{"formula": "ordered Y2Hf0.5Zr0.5N3", "sg": "C2/m", "case": "-3.6% biaxial strain in the (001) plane", "xc": "HSE06", "lowest optical-branch frequency at the BZ center (negative for an imaginary mode) [1/cm]": 136.7}
{"formula": "KIrS2", "sg": "R3m", "xc": "PBEsol+SOC", "remark": "without LO-TO splitting", "highest optical phonon frequency at Γ [1/cm]": 341}
{"formula": "TaAs", "sg": "I41md", "case": "+0.5% uniaxial strain along [001]", "xc": "HISS", "atomic volume [Å³/atom]": 17.0}
{"formula": "VNi", "sg": "Cmmm", "case": "on the lattice of VRh", "xc": "r2SCAN", "electronic density of states near the Fermi level (within about 0.2 eV) [states/eV per atom]": 1.510, "average Fermi velocity [10⁵ m/s]": 1.875}
{"formula": "ordered In0.6Al0.4P0.4Sb0.6", "sg": "R3m", "xc": "MACE-MPA-0+D3(BJ) (machine-learned potential)", "ΔEf [eV per atom]": -0.08}
{"formula": "HfTaInAl", "sg": "P4mm", "xc": "r2SCAN", "remark": "doubtful", "average Fermi velocity [10⁵ m/s]": 4.652, "unscreened plasma frequency along c [eV]": 3.623, "ρλ figure of merit for c-axis transport [10⁻¹⁶ Ω m²]": 24.87}
{"formula": "Cs2HfCl2I4", "sg": "C2/m", "xc": "PBEsol", "maximum zone-centre vibrational frequency of the computational cell [1/cm]": 289.5}
{"formula": "HgCd2S2Se", "sg": "R3m", "xc": "HISS+SOC", "electron effective mass m* [m_0]": 0.12}
{"formula": "RbBaBO3", "sg": "C2/m", "xc": "PBEsol", "remark": "without LO-TO splitting", "highest optical phonon frequency at Γ [1/cm]": 1242}
{"formula": "CaMg2CdO4", "sg": "Cmmm", "xc": "DD-RSH-CAM", "calculated E_gap [eV]": 5.30}
{"formula": "Hf3GeO8", "sg": "C2/m", "xc": "DD-r2SCANH", "calculated E_gap [eV]": 5.00}
{"formula": "H6O2ICl", "sg": "R3m", "xc": "PET-MAD-S 1.6+D3(BJ) (machine-learned potential)", "atomic volume [Å³/atom]": 13.6}